Calculated properties

Task: estimate the DFT (PBEsol) result for tetragonal ScNb₂MoC₃H [P4/mmm].
Answer: bulk modulus 269 GPa

Q: What does r2SCAN, from the Fermi surface give for monoclinic NbS₄Te [P2₁/c]?
A: The mean plasma frequency is 3.59 eV.

Q: What does r2SCAN, for one domain at 0 K give for wurtzite MgO?
A: The size of the longitudinal piezoelectric coefficient d along c is 43.6 pC/N.

Task: estimate the r2SCAN meta-GGA result for the (111̄) surface of monoclinic Pd₉Sb₃Sr₂ [C2/c].
Answer: work function 3.54 eV

Q: What does DD-RSH-CAM give for MgAl4S7 [F-43m]?
A: The computed band gap is 3.28 eV.

Task: estimate the Boltzmann equation in PET-MAD, on a structure that the potential relaxed and DFT didn't result for CuPdO2 [Pmmm] (temperature: 300).
Answer: mean lattice thermal conductivity at 300 K by the Boltzmann equation in a learned potential 41.34 W/(m K), lattice thermal conductivity in its best direction at 300 K by the Boltzmann equation in a learned potential 58.06 W/(m K), lattice thermal conductivity in its worst direction at 300 K by the Boltzmann equation in a learned potential 31.48 W/(m K), ratio of the best direction's lattice thermal conductivity to the worst's at 300 K by the Boltzmann equation in a learned potential 1.84, mean lattice thermal conductivity with one isotope of each element at 300 K by the Boltzmann equation in a learned potential 43.91 W/(m K) and mean width of the phonons, as a share of their frequency, at 300 K by the Boltzmann equation in a learned potential 0.86 %

Q: What does r2SCAN meta-GGA give for trigonal Al₄CaN₁₀Ti₅ [P3m1]?
A: The density is 4.27 g/cm³, the energy above competing phases is 42 meV/atom, the cohesive energy is 6.10 eV/atom and the states at Fermi level is 0.25 per eV per atom.

Task: estimate the r2SCAN meta-GGA result for Gd2AlSbO7 [Imma].
Answer: volume 12.0 Å³/atom

Q: What does r2SCAN+U give for W3O6(BO3)2 [P1]?
A: The density is 6.12 g/cm³.

Task: estimate the DFT (PBEsol) result for Mg10N [P-3m1].
Answer: resistivity at 300 K 9.1 μΩ cm

Task: estimate the r2SCAN+rVV10 result for hexagonal BePRb [P6₃/mmc].
Answer: volume 22.1 Å³/atom

Q: What does r2SCAN+rVV10 give for monoclinic Ca₂Cl₂O₂ [C2/m]?
A: The volume is 19.6 Å³/atom.

Q: What does phonons at Γ and the response to a field (r2SCAN+rVV10) give for rhombohedral Bi₂Te₃ [R3̄m] (temperature: 300, bands: hse06, carriers: electrons, doping: 19)?
A: The static permittivity, as AMSET was given it is 73.5 and the polar phonon's effective energy is 16 meV.

Task: estimate the r2SCAN+U result for triclinic Au₃Cr₁₁O₁₈ [P1̄].
Answer: bulk modulus 192 GPa

Task: estimate the r2SCAN+U result for the (001) surface of monoclinic Nb₆O₁₄TiV₄ [C2/c] (remark: may be polar).
Answer: surface energy 2.10 J/m2

Q: What does r2SCAN meta-GGA give for the (100) surface of cubic AlBe₃Rh₄ [Im3̄m]?
A: The surface energy is 2.44 J/m2.

Q: What does r2SCAN+rVV10 give for the (021) surface of monoclinic Cs₂SnTe₄ [C2] (remark: perhaps lowered by a distortion)?
A: The surface energy is 0.23 J/m2.

Q: What does r2SCAN meta-GGA give for tetragonal Re₂Ta₂V [P4/mmm]?
A: The volume is 15.6 Å³/atom.

Task: estimate the r2SCAN meta-GGA result for hexagonal AsSTi₂ [P6̄m2].
Answer: largest atomic moment 0.26 μB, magnetisation 0.15 T, size of the spin polarisation at Fermi level 76 % and lead of parallel spins over the best other order 10 meV per magnetic atom

Task: estimate the r2SCAN meta-GGA result for hexagonal OZnZr₂ [P6₃/mmc].
Answer: density 6.83 g/cm³, energy above competing phases 240 meV/atom, cohesive energy 5.30 eV/atom and states at Fermi level 0.36 per eV per atom

Q: What does r2SCAN+U give for triclinic O₇TaV₃ [P1]?
A: The magnetic moment is 0.00 μB/atom.

Task: estimate the DFT (PBEsol) result for cubic NaO₈PbPt₆ [Pm3̄].
Answer: density 13.22 g/cm³ and states at Fermi level 0.24 per eV per atom

Q: What does HSE06+D3 give for CO2 [Pa-3]?
A: The computed band gap is 8.63 eV.

Task: estimate the r2SCAN meta-GGA result for rhombohedral LiO₃V [R3c].
Answer: formation energy -2.52 eV/atom

Task: estimate the r2SCAN+rVV10 result for the (110) surface of α-NaO₃V.
Answer: ionization potential 7.19 eV

Q: What does r2SCAN meta-GGA give for AgGaOS [P21/c]?
A: The volume is 18.3 Å³/atom.

Q: What does r2SCAN meta-GGA give for the (001) surface of tetragonal CdCu₂O₄Si [I4̄2m]?
A: The surface energy is 0.52 J/m2.

Q: What does HSE06 hybrid DFT give for monoclinic F₁₀Si₃ [C2]?
A: The formation energy is -3.14 eV/atom.

Q: What does Boltzmann equation in r2SCAN+U give for tetragonal KMg₂O₁₂Pb₂V₃ [I4₁/acd] (temperature: 300)?
A: The mean lattice thermal conductivity at 300 K by the Boltzmann equation in r2SCAN+U is 1.05 W/(m K), the lattice thermal conductivity in its worst direction at 300 K by the Boltzmann equation in r2SCAN+U is 1.00 W/(m K), the ratio of the best direction's lattice thermal conductivity to the worst's at 300 K by the Boltzmann equation in r2SCAN+U is 1.08, the mean width of the phonons, as a share of their frequency, in r2SCAN+U at 300 K is 4.5 % and the share of the lattice thermal conductivity that is tunnelling between modes in r2SCAN+U at 300 K is 63 %.

Q: What does HSE06 hybrid DFT give for cubic Cu₁₆O₇ [I4̄3m]?
A: The computed band gap is 2.25 eV.

Task: estimate the r2SCAN meta-GGA result for rhombohedral Cu₃S₅Zn₂ [R3m].
Answer: shear modulus 26 GPa and Young's modulus 70 GPa

Q: What does DD-RSH-CAM with spin-orbit coupling give for tetragonal Br₄SSeTl₈ [I4̄]?
A: The computed band gap is 1.90 eV.